Calculated properties

Sr2RbCsCl6 (Amm2, no. 38) by LDA (VWN) (remark: doubtful: it includes the strain energy of another functional's geometry) → mixing energy relative to CsSrCl3 and RbSrCl3 in the Cmcm structure 0.784 meV per atom